Relaxed structures from a DFT study of Ga on In's site at the In core of the 90° Shockley partial in InP (F-43m)

They can include metastable forms and reference structures, such as a clean host or a free molecule. Learned potentials proposed many of the starting structures, and made any amorphous part.

The defect in the dipole's cell (GaIn287P288), relaxed in r2SCAN:
576
Lattice="20.4103 -20.5032 0.021 22.9027 20.5032 -0.0398 0 0 16.707" pbc="T T T"
P 11.418 -10.665 0.021
P 21.138 -7.261 0.002
P 28.303 -7.269 0.001
In 8.952 -6.365 0.014
In 23.547 -6.399 0
In 30.703 -6.438 0.024
P 30.781 -3.87 0.01
P 37.692 -3.932 -0.001
P 8.848 -3.811 0.012
P 23.695 -3.838 -0.004
In 3.964 -2.978 0.005
In 18.932 -2.983 -0.002
P 19.361 -0.449 -0.008
In 1.109 0.429 0
In 8.222 0.413 0.037
P 36.878 2.937 -0.008
P 15.003 2.985 0.004
P 22.074 2.99 -0.009
In 17.359 3.875 0.001
In 24.49 3.866 -0.012
P 17.431 6.422 0.007
P 24.6 6.421 -0.005
P 31.884 6.361 0.039
In 19.823 7.269 -0.003
In 27.021 7.267 0
In 34.308 7.255 -0.008
P 12.65 9.782 -0.013
P 19.837 9.823 0.004
P 27.054 9.828 -0.006
In 15.042 10.621 0.033
In 22.233 10.689 -0.009
In 29.473 10.687 0.007
P 22.181 13.248 -0.015
P 29.441 13.249 -0.016
In 17.391 14.023 -0.003
In 24.586 14.104 -0.022
In 19.637 17.493 -0.032
P 3.533 -0.44 0.063
In 31.867 3.782 0.113
P 15.006 13.17 0.089
Ga 14.617 0.642 0.238
In 33.183 -3.091 0.289
P 33.931 -0.618 0.902
In 12.191 0.592 1.359
P 36.004 -0.63 1.742
P 12.753 -3.715 1.916
In 12.675 -6.292 2.025
In 15.266 -2.881 2.033
P 30.05 -0.501 2.007
P 15.853 -0.366 2.021
In 25.385 0.446 1.992
In 40.847 0.45 2.038
P 11.444 3.003 1.993
In 6.759 3.894 2.029
In 13.796 3.919 2.045
In 9.067 7.274 2.027
In 23.224 17.512 2.048
P 22.84 20.059 2.044
P 17.624 -17.505 2.088
In 20.036 -16.645 2.093
P 19.912 -14.09 2.091
P 27.083 -14.062 2.064
In 15.031 -13.262 2.097
In 22.32 -13.24 2.089
P 15.037 -10.683 2.092
P 22.285 -10.683 2.087
P 29.449 -10.686 2.076
In 31.86 -9.908 2.089
In 10.216 -9.758 2.114
In 17.463 -9.816 2.094
In 24.685 -9.822 2.088
P 31.845 -7.368 2.094
P 24.72 -7.267 2.087
P 10.233 -7.172 2.1
P 17.517 -7.248 2.098
In 19.945 -6.402 2.092
In 27.121 -6.425 2.086
P 27.227 -3.866 2.077
P 5.223 -3.814 2.105
P 20.1 -3.841 2.098
In 36.513 -3.143 2.102
In 22.524 -2.967 2.081
In 29.623 -3.043 2.095
In 7.647 -2.913 2.139
P 22.944 -0.426 2.058
In 4.789 0.431 2.124
In 18.258 0.432 2.095
P 4.394 2.977 2.068
P 18.512 2.985 2.087
P 25.71 2.993 2.063
In 35.545 3.723 2.08
In 28.164 3.825 2.073
In 20.902 3.856 2.084
P 35.508 6.32 2.068
P 21.006 6.412 2.087
P 28.245 6.393 2.082
P 13.849 6.455 2.075
In 30.678 7.242 2.131
In 16.248 7.258 2.095
In 23.405 7.281 2.084
P 16.246 9.804 2.116
P 23.437 9.84 2.082
P 30.708 9.824 2.095
In 18.635 10.659 2.094
In 25.848 10.7 2.081
P 18.585 13.212 2.094
P 25.812 13.261 2.071
In 20.97 14.085 2.076
In 28.229 14.13 2.076
P 20.837 16.642 2.057
In 34.224 -6.545 2.223
P 7.244 -0.375 2.241
P 33.034 2.884 2.251
P 34.165 -4.005 2.41
In 32.351 0.415 2.652
P 12.332 -0.409 3.798
In 28.829 0.427 4.04
In 37.084 0.428 3.992
P 13.862 -7.175 4.147
In 11.655 -2.87 4.075
P 26.444 -0.44 4.131
P 39.563 -0.437 4.055
In 1.136 0.436 4.148
P 14.932 2.979 4.129
P 36.849 2.971 4.149
P 7.885 3.102 4.135
In 39.289 3.842 4.129
In 10.284 3.918 4.092
P 10.262 6.464 4.111
P 24.437 16.65 4.141
In 19.637 17.526 4.133
P 21.228 -17.516 4.179
In 23.63 -16.66 4.18
P 16.276 -14.101 4.179
P 23.507 -14.105 4.178
In 25.903 -13.253 4.17
In 18.697 -13.241 4.178
P 11.423 -10.675 4.193
P 18.676 -10.68 4.177
P 25.854 -10.7 4.174
In 28.252 -9.877 4.169
In 13.836 -9.76 4.17
In 21.091 -9.828 4.176
P 21.139 -7.269 4.176
P 28.249 -7.334 4.175
In 30.661 -6.599 4.188
In 23.544 -6.402 4.173
In 16.306 -6.337 4.171
In 9.033 -6.23 4.191
P 30.641 -4.074 4.167
P 37.703 -3.906 4.204
P 16.42 -3.766 4.169
P 23.686 -3.846 4.169
P 9.072 -3.625 4.195
In 3.939 -2.988 4.182
In 18.896 -2.96 4.177
In 26.091 -2.987 4.163
P 3.541 -0.445 4.169
P 19.343 -0.428 4.225
In 14.716 0.411 4.176
In 21.778 0.438 4.171
P 29.358 2.947 4.184
P 22.088 2.988 4.167
In 17.319 3.834 4.167
In 24.505 3.857 4.156
P 17.412 6.392 4.183
P 24.617 6.42 4.165
P 31.881 6.353 4.243
In 34.311 7.241 4.163
In 12.659 7.271 4.163
In 19.806 7.251 4.175
In 27.036 7.282 4.166
P 12.644 9.813 4.172
P 19.829 9.807 4.178
P 27.082 9.852 4.164
In 15.05 10.608 4.212
In 22.224 10.678 4.171
In 29.503 10.736 4.174
P 22.175 13.236 4.164
P 29.512 13.318 4.157
In 17.393 14.041 4.189
In 24.577 14.095 4.157
In 31.851 3.774 4.333
P 15.026 13.149 4.265
In 8.362 0.582 4.372
In 32.926 -3.128 4.49
P 32.251 -0.638 5.129
In 10.859 0.582 5.615
P 30.172 -0.635 5.951
P 36.121 -0.503 6.137
In 40.819 0.435 6.145
P 17.522 -7.236 6.249
In 29.583 -3.131 6.241
In 25.351 0.46 6.246
P 11.439 3.029 6.167
In 13.825 3.855 6.23
In 28.129 3.856 6.245
P 13.838 6.411 6.241
In 9.073 7.264 6.213
P 25.804 13.244 6.243
In 20.972 14.095 6.248
In 28.218 14.108 6.239
P 20.833 16.654 6.225
In 23.222 17.524 6.226
P 22.849 20.075 6.191
P 17.6 -17.515 6.261
In 20.019 -16.657 6.265
P 19.901 -14.098 6.27
P 27.085 -14.069 6.271
In 15.073 -13.217 6.267
In 22.312 -13.249 6.267
P 22.276 -10.69 6.268
P 29.452 -10.69 6.258
P 15.053 -10.65 6.254
In 31.857 -9.889 6.287
In 10.219 -9.762 6.28
In 17.477 -9.798 6.26
In 24.676 -9.83 6.26
P 24.706 -7.275 6.265
P 31.846 -7.347 6.299
P 10.232 -7.176 6.276
In 27.109 -6.453 6.266
In 19.951 -6.398 6.261
In 12.672 -6.292 6.259
P 27.189 -3.898 6.264
P 5.203 -3.843 6.26
P 20.101 -3.842 6.256
P 12.742 -3.708 6.261
In 36.505 -3.051 6.276
In 22.525 -2.974 6.258
In 7.616 -2.92 6.259
In 15.246 -2.903 6.298
P 6.994 -0.433 6.308
P 22.942 -0.434 6.26
In 4.626 0.425 6.293
In 18.12 0.435 6.31
P 4.386 2.983 6.254
P 18.489 2.98 6.26
P 25.69 3.004 6.255
In 20.893 3.842 6.252
In 35.638 3.847 6.279
In 6.763 3.884 6.25
P 21.003 6.402 6.26
P 28.234 6.416 6.263
P 35.558 6.407 6.253
In 16.231 7.244 6.273
In 23.405 7.268 6.253
In 30.665 7.269 6.307
P 16.243 9.793 6.299
P 23.435 9.828 6.256
P 30.703 9.842 6.269
In 18.635 10.647 6.267
In 25.846 10.684 6.252
P 18.593 13.199 6.267
In 34.236 -6.535 6.368
P 15.661 -0.368 6.405
P 33.219 2.94 6.432
P 34.19 -3.99 6.486
In 33.842 0.463 6.823
P 10.585 -0.434 8.004
In 29.122 0.434 8.193
In 37.36 0.404 8.17
In 25.898 -13.204 8.344
P 25.874 -10.654 8.348
In 13.843 -9.794 8.35
In 28.281 -9.828 8.344
P 13.893 -7.224 8.324
P 16.479 -3.83 8.349
In 26.098 -2.961 8.344
In 11.271 -2.901 8.254
P 39.746 -0.453 8.279
P 26.634 -0.432 8.263
In 21.761 0.443 8.333
P 36.878 2.938 8.346
P 7.935 2.98 8.318
P 22.074 2.991 8.346
P 29.39 2.975 8.312
P 15.008 3.105 8.342
In 10.297 3.886 8.266
In 24.489 3.866 8.342
In 39.293 3.857 8.323
P 10.257 6.434 8.298
P 24.601 6.421 8.349
In 12.658 7.243 8.329
In 34.307 7.255 8.346
P 12.65 9.785 8.341
P 27.055 9.828 8.348
In 22.238 10.695 8.345
P 29.441 13.249 8.337
P 22.184 13.252 8.338
In 24.588 14.107 8.332
P 24.455 16.663 8.313
In 19.638 17.494 8.322
P 21.219 -17.519 8.355
In 23.618 -16.658 8.358
P 16.28 -14.087 8.36
P 23.512 -14.098 8.355
In 18.7 -13.227 8.359
P 11.417 -10.665 8.374
P 18.67 -10.663 8.357
In 21.088 -9.818 8.356
P 21.133 -7.256 8.357
P 28.304 -7.272 8.354
In 8.952 -6.364 8.367
In 16.332 -6.384 8.351
In 23.544 -6.397 8.354
In 30.705 -6.442 8.378
P 30.782 -3.873 8.364
P 37.692 -3.931 8.353
P 8.853 -3.81 8.364
P 23.69 -3.835 8.351
In 3.965 -2.977 8.357
In 18.926 -2.981 8.353
P 3.532 -0.44 8.415
P 19.357 -0.448 8.351
In 1.108 0.429 8.353
In 8.195 0.405 8.377
In 17.381 3.902 8.353
P 17.444 6.445 8.36
P 31.884 6.361 8.392
In 19.835 7.283 8.351
In 27.021 7.267 8.354
P 19.843 9.834 8.358
In 15.042 10.622 8.387
In 29.474 10.687 8.36
P 15.006 13.172 8.442
In 17.391 14.024 8.35
In 31.866 3.782 8.466
In 33.184 -3.092 8.642
In 14.556 0.593 8.555
P 33.931 -0.619 9.255
In 12.06 0.589 9.803
P 36.004 -0.63 10.096
P 12.752 -3.717 10.277
In 25.378 0.446 10.349
P 17.625 -17.504 10.441
In 20.037 -16.644 10.445
P 19.912 -14.089 10.443
P 27.084 -14.062 10.417
In 15.031 -13.261 10.45
In 22.321 -13.24 10.442
P 15.036 -10.681 10.445
P 22.285 -10.682 10.439
P 29.45 -10.686 10.43
In 31.863 -9.913 10.448
In 24.686 -9.823 10.44
P 31.846 -7.372 10.449
P 24.72 -7.267 10.438
In 19.94 -6.397 10.448
In 27.121 -6.426 10.437
In 12.672 -6.294 10.38
P 27.226 -3.867 10.429
In 22.517 -2.965 10.437
In 29.622 -3.044 10.447
In 15.276 -2.917 10.421
P 30.049 -0.502 10.359
P 22.934 -0.424 10.421
In 40.849 0.45 10.392
P 4.392 2.977 10.42
P 11.426 3.031 10.36
P 18.509 2.983 10.441
P 25.708 2.992 10.419
In 35.545 3.723 10.433
In 28.162 3.825 10.427
In 6.757 3.894 10.38
In 13.787 3.935 10.406
In 20.9 3.855 10.44
P 35.508 6.321 10.421
P 21.007 6.412 10.441
P 28.244 6.392 10.436
P 13.843 6.469 10.438
In 9.069 7.274 10.38
In 16.246 7.26 10.449
In 23.406 7.281 10.439
P 23.438 9.84 10.436
P 30.707 9.823 10.449
In 18.636 10.661 10.448
In 25.848 10.7 10.435
P 18.585 13.214 10.448
P 25.812 13.261 10.424
In 20.971 14.086 10.43
In 28.229 14.129 10.429
P 20.837 16.643 10.411
In 23.225 17.513 10.401
P 22.843 20.06 10.399
In 10.216 -9.76 10.468
In 17.461 -9.809 10.45
P 10.231 -7.174 10.454
P 17.51 -7.24 10.46
P 5.222 -3.814 10.457
P 20.091 -3.836 10.457
In 36.514 -3.144 10.456
In 7.647 -2.914 10.49
P 15.898 -0.431 10.506
In 4.786 0.431 10.478
In 18.272 0.427 10.47
In 30.677 7.242 10.485
P 16.246 9.806 10.47
In 34.225 -6.545 10.577
P 7.24 -0.376 10.594
P 33.034 2.884 10.604
P 34.166 -4.005 10.764
In 32.351 0.415 11.003
P 12.324 -0.427 12.194
In 37.084 0.428 12.345
In 11.643 -2.888 12.439
P 39.563 -0.437 12.409
In 28.829 0.426 12.391
P 21.229 -17.517 12.532
In 23.631 -16.661 12.535
P 16.276 -14.102 12.531
P 23.507 -14.106 12.53
In 25.903 -13.253 12.523
In 18.697 -13.242 12.53
P 11.422 -10.676 12.547
P 18.676 -10.681 12.529
P 25.854 -10.701 12.526
In 28.252 -9.877 12.522
In 13.836 -9.761 12.524
In 21.091 -9.829 12.528
P 21.139 -7.27 12.528
P 28.249 -7.335 12.528
P 13.861 -7.177 12.502
In 30.661 -6.599 12.542
In 23.545 -6.403 12.525
In 16.305 -6.339 12.547
In 9.03 -6.235 12.545
P 30.641 -4.074 12.52
P 23.686 -3.847 12.52
P 9.064 -3.63 12.55
In 3.939 -2.987 12.536
In 18.889 -2.955 12.539
In 26.091 -2.988 12.515
P 3.546 -0.444 12.528
P 26.445 -0.441 12.484
In 1.14 0.435 12.504
In 21.771 0.438 12.542
P 29.358 2.946 12.537
P 14.926 2.973 12.481
P 22.085 2.987 12.523
P 36.85 2.971 12.502
P 7.876 3.103 12.491
In 17.313 3.83 12.521
In 39.29 3.842 12.482
In 10.268 3.933 12.458
In 24.502 3.856 12.511
P 17.409 6.389 12.536
P 24.616 6.419 12.52
P 10.259 6.475 12.472
In 19.803 7.249 12.528
In 34.311 7.24 12.516
In 12.661 7.263 12.536
In 27.035 7.281 12.521
P 12.645 9.808 12.535
P 19.828 9.805 12.532
P 27.08 9.85 12.518
In 22.223 10.678 12.525
In 29.502 10.735 12.528
P 22.175 13.235 12.517
P 29.509 13.316 12.511
In 17.393 14.04 12.543
In 24.577 14.095 12.51
P 24.437 16.65 12.494
In 19.637 17.526 12.487
P 37.703 -3.906 12.558
P 16.415 -3.769 12.569
P 19.334 -0.423 12.613
In 14.705 0.406 12.598
P 31.881 6.353 12.597
In 15.05 10.607 12.567
P 15.026 13.147 12.62
In 8.359 0.584 12.723
In 31.85 3.773 12.686
In 32.926 -3.128 12.843
P 32.252 -0.637 13.481
In 10.844 0.578 13.983
P 30.173 -0.635 14.303
P 36.121 -0.503 14.49
In 40.819 0.434 14.499
P 11.427 3.025 14.522
P 22.849 20.074 14.545
P 17.6 -17.516 14.614
In 20.02 -16.658 14.619
P 19.901 -14.1 14.622
P 27.083 -14.068 14.626
In 22.312 -13.25 14.62
In 15.073 -13.219 14.62
P 15.053 -10.652 14.608
P 22.277 -10.691 14.62
P 29.45 -10.686 14.614
In 31.855 -9.886 14.643
In 10.218 -9.764 14.634
In 17.479 -9.806 14.616
In 24.676 -9.831 14.612
P 24.707 -7.277 14.616
P 10.232 -7.178 14.63
P 17.529 -7.246 14.611
In 27.109 -6.454 14.618
In 19.954 -6.401 14.615
In 12.672 -6.298 14.615
P 27.19 -3.899 14.615
P 5.201 -3.843 14.614
P 20.106 -3.846 14.609
P 12.738 -3.716 14.621
In 29.583 -3.13 14.593
In 36.505 -3.051 14.63
In 22.528 -2.977 14.612
In 7.612 -2.918 14.615
P 22.952 -0.438 14.617
In 25.358 0.46 14.6
P 4.385 2.982 14.61
P 18.481 2.975 14.615
P 25.691 3.003 14.609
In 13.827 3.808 14.604
In 20.886 3.839 14.607
In 35.638 3.846 14.632
In 6.76 3.884 14.609
In 28.13 3.855 14.599
P 13.842 6.374 14.608
P 20.998 6.399 14.614
P 28.234 6.415 14.616
P 35.557 6.406 14.607
In 16.227 7.235 14.627
In 9.068 7.269 14.573
In 23.402 7.266 14.607
P 23.433 9.827 14.61
P 30.702 9.841 14.623
In 18.632 10.642 14.621
In 25.844 10.683 14.606
P 18.592 13.195 14.621
P 25.803 13.243 14.596
In 20.97 14.092 14.602
In 28.218 14.107 14.593
P 20.833 16.652 14.579
In 23.222 17.523 14.58
P 31.845 -7.345 14.654
In 34.235 -6.535 14.722
In 15.228 -2.866 14.687
P 7.009 -0.427 14.676
In 4.636 0.424 14.653
In 18.071 0.436 14.691
In 30.665 7.268 14.66
P 16.24 9.785 14.653
P 34.189 -3.989 14.84
P 33.219 2.94 14.785
P 15.577 -0.31 14.897
In 33.842 0.463 15.176
P 10.613 -0.434 16.361
In 29.128 0.434 16.546
In 37.359 0.404 16.523
In 11.265 -2.907 16.605
P 39.745 -0.453 16.632
P 26.641 -0.433 16.615
In 10.304 3.888 16.627
P 21.218 -17.519 16.709
In 23.617 -16.658 16.713
P 16.28 -14.089 16.713
P 23.51 -14.098 16.709
In 18.701 -13.233 16.713
In 25.895 -13.204 16.699
P 18.674 -10.671 16.71
P 25.872 -10.654 16.702
In 13.844 -9.796 16.704
In 21.09 -9.822 16.708
In 28.278 -9.825 16.699
P 13.896 -7.228 16.678
In 16.333 -6.385 16.703
P 16.486 -3.832 16.701
In 26.102 -2.962 16.697
In 21.764 0.442 16.682
P 7.94 2.984 16.675
P 29.392 2.976 16.666
In 39.292 3.855 16.677
P 10.257 6.435 16.653
In 12.659 7.239 16.681
P 24.454 16.661 16.667
